DFT results

DFT (r2SCAN) gives Hf3MnO (space group No. 221) a net magnetization of 0.55 μB/atom.
DFT (r2SCAN) gives Ni5Tl (space group No. 65) a net magnetization of 0.43 μB/atom.
DFT (r2SCAN) predicts that Mg2EuAs2 (space group No. 164) ((0001) plane strained biaxially by -1%) has a net magnetization of 1.40 μB/atom.
DFT-PBEsol gives LaNiBi (space group No. 194) (lattice fixed to that of LaNiSb) a net magnetization of 0.00 μB/atom.